First-principles data

Q: What does r2SCAN-D4/SMD//B3LYP-D4 give for the Si-N cleavage reaction in the SiN_x wet etch by aqueous HCl (model cluster Si(NH₂)₃-N(SiH₃)₂) (3 further explicit waters, etchant at 1 mol/L, its parts already together, direct path with no adduct) (remark: this method missed its lab check; the change with temperature is unreliable; another of the molecules may react from a side branch more easily; ωB97M-V's Si-N barriers are far below those from measured etch rates)?
A: The log10 of the Eyring rate per bond in s⁻¹ (80 °C, 1 mol/L of preassociated etchant) is -0.3.